DFT results

compound	symmetry	system	functional	remark	result
SrCaZnN2	I4mm, tetragonal	-	r2SCAN + SOC	The undoped crystal's own electrons and holes change the coefficient by 10 μV/K or more up to 10¹⁸ per cm³ at 900 K, and the second set's often at heavier doping and lower temperature too. Those values hang on the gap, and on giving electrons and holes the same relaxation time. r2SCAN usually makes a gap too narrow. HSE06 gives these bands a gap of 1.68 eV	intrinsic conductivity normalised by the relaxation time τ at 600 K 0.00018 ×10¹⁸ per Ω m s; intrinsic conductivity normalised by the relaxation time τ at 900 K 0.015 ×10¹⁸ per Ω m s
NiSi3P4	I-42m, tetragonal	holes	HSE06 + SOC	-	Seebeck coefficient at 900 K and a carrier concentration of 1e+18 cm⁻³ 344 uV/K; Seebeck coefficient at 900 K and a carrier concentration of 1e+19 cm⁻³ 504 uV/K; Seebeck coefficient at 900 K and a carrier concentration of 1e+20 cm⁻³ 321 uV/K; Seebeck coefficient at 900 K and a carrier concentration of 1e+21 cm⁻³ 153 uV/K
CaNi(CO3)2	R-3, rhombohedral	-	r2SCAN+U	-	constant-volume specific heat capacity at 298 K 0.708 J/g·K
ordered Mg0.5Hg0.5Te	I-42d, tetragonal	electrons	r2SCAN + SOC	-	Seebeck coefficient at 300 K and a carrier concentration of 1e+18 cm⁻³ -230 uV/K; Seebeck coefficient at 300 K and a carrier concentration of 1e+19 cm⁻³ -82 uV/K; Seebeck coefficient at 300 K and a carrier concentration of 1e+20 cm⁻³ -24 uV/K
Ba2MoO5	Pna21, orthorhombic	300 K	r2SCAN	-	single-grain lattice thermal conductivity κl (a axis, 100 nm grain) 1.0 W/mK; lattice thermal conductivity along the b axis within a single 100 nm grain 1.0 W/mK; lattice contribution to the thermal conductivity along c within one grain of size 100 nm 1.5 W/mK
Ba3Bi2O6	I4/mmm, tetragonal	electrons	HSE06 + SOC	-	Seebeck coefficient at 300 K and a carrier concentration of 1e+18 cm⁻³ -611 uV/K; Seebeck coefficient at 300 K and a carrier concentration of 1e+19 cm⁻³ -413 uV/K; Seebeck coefficient at 300 K and a carrier concentration of 1e+20 cm⁻³ -218 uV/K; Seebeck coefficient at 300 K and a carrier concentration of 1e+21 cm⁻³ -43 uV/K
BiAuSeS	R3m, rhombohedral	-	r2SCAN + SOC	The undoped crystal's own electrons and holes change the coefficient by 10 μV/K or more up to 10¹⁹ per cm³ at 600 K and up to 10²⁰ at 900 K, and the second set's often at heavier doping and lower temperature too. Those values, of which some even have their sign reversed, hang on the gap, and on giving electrons and holes the same relaxation time. r2SCAN usually makes a gap too narrow. HSE06 gives these bands a gap of 0.71 eV	intrinsic thermopower at 300 K -242 uV/K; intrinsic thermopower at 600 K -89 uV/K; intrinsic thermopower at 900 K -36 uV/K
CaAg2S2	P-3m1, trigonal	-	r2SCAN	-	constant-volume specific heat capacity at 298 K 0.370 J/g·K
LaTaN3	Cm, monoclinic	-	r2SCAN	-	low-frequency dielectric constant 34.6
Ca3C3Se	P-6m2	-	r2SCAN	-	optical dielectric constant 5.21; ε_ionic 10.4; index of refraction 2.28; Δn 0.380; sub-gap reflectivity R 0.153; electronic polarizability αe 18.5 Å³ per formula unit
SrIrTeO6	P312, trigonal	-	r2SCAN and HSE06	-	maximum thickness-shear-mode (TSM) coupling coefficient k² 0.3 %; highest e31,f under substrate clamping 0.18 C m⁻²; largest energy harvesting figure of merit e31,f²/ε 0.32 GPa
Sr3Mg2Cu2Sb4	P-3m1, trigonal	-	r2SCAN+rVV10 and r2SCAN	-	wavenumber of the most intense infrared band 242 cm^-1; integrated intensity of the strongest infrared absorption band 709 km/mol; total infrared intensity 2130 km/mol; frequency of the highest polar LO mode 267 cm^-1